Formula  Space group  System  Functional  Defect formation energy [eV]
Al4 Mo11 Nb1  Amm2  point defect Nb_Mo⁰ (site 1 of 6), 32-atom supercell, referenced to the pure elements  PET-OMAD-S (machine-learned potential)  0.08